Calculated properties

We ran r2SCAN+D3(BJ) on trigonal Ti₂Re₂S₇Se (P3m1) (at 2 GPa) and found that its volume is 18.0 Å³/atom.